| compound | symmetry | theory | remark | result |
|---|---|---|---|---|
| Cd2Pb2S3Se | I4/mmm, #139 | DFT-PBE | doubtful: it includes the strain energy of another functional's geometry | enthalpy of formation -0.54 eV per atom |
| Ga4Sb3P | P-43m | DFT-PBE | doubtful: it includes the strain energy of another functional's geometry | energy of mixing ΔE_mix (reference states: GaSb and GaP, both in space group F-43m) 45.13 meV per atom |